Q: What does LDA give for WRuCo (space group P63/mmc)?
A: The ΔHf is -0.08 eV atom⁻¹.

Task: estimate the r2SCAN result for hcp Mn (space group P63/mmc) (at 10 GPa, started as hcp) (remark: doubtful).
Answer: average Fermi velocity 3.148 10⁵ m/s

Task: estimate the LAK result for Rb2PbSe2 (space group Ibam) (on the lattice of Rb2PbTe2).
Answer: calculated energy band gap 1.79 eV

Task: estimate the vdW-DF2 result for InCuFe2S4 (space group I-42m).
Answer: total magnetic moment per atom 0.00 μB per atom